B1 Ir1 Pd1 (No. 43), (010)-oriented surface | the study of adsorption in HSE06 (starting from r2SCAN's structures) | ΔE_H* (HSE06) -0.68 eV | ΔE_S* (HSE06) -2.015 eV | HSE06 adsorption energy difference ΔE_H* − ΔE_S* 1.34 eV
epsilon-Hf3N2, (01-15)-oriented surface | the study of adsorption in HSE06 (starting from r2SCAN's structures) | ΔE_H* (HSE06) -1.50 eV
B2 W3 (No. 141), (112)-oriented surface | the study of adsorption in HSE06 (starting from r2SCAN's structures) | ΔE_H* (HSE06) -0.80 eV
Li1 Mg1 Zr1 (No. 129), (001)-oriented surface | the study of adsorption in HSE06 (starting from r2SCAN's structures) | ΔE_H* (HSE06) -0.59 eV | ΔE_S* (HSE06) -3.14 eV | HSE06 adsorption energy difference ΔE_H* − ΔE_S* 2.55 eV
Ag6 Pt1 (No. 166), (11-20)-oriented surface | the study of adsorption in HSE06 (starting from r2SCAN's structures) | ΔE_H* (HSE06) -0.424 eV | E_ads of CO (HSE06) -1.58 eV | HSE06 adsorption energy of H relative to that of CO 1.15 eV
Pt3 Si2 (No. 63), (130)-oriented surface | the study of adsorption in HSE06 (starting from r2SCAN's structures) | ΔE_H* (HSE06) -0.40 eV | E_ads of CO (HSE06) -0.795 eV | HSE06 adsorption energy of H relative to that of CO 0.40 eV
Ca1 In1 Zn2 (No. 51), (001)-oriented surface | the study of adsorption in HSE06 (starting from r2SCAN's structures) | ΔE_H* (HSE06) -0.213 eV | E_ads of CO (HSE06) -0.35 eV | HSE06 adsorption energy of H relative to that of CO 0.14 eV
tetragonal copper(I) sulfide, (102)-oriented surface | the study of adsorption in HSE06 (starting from r2SCAN's structures) (remark: at this coverage) | ΔE_H* (HSE06) 0.88 eV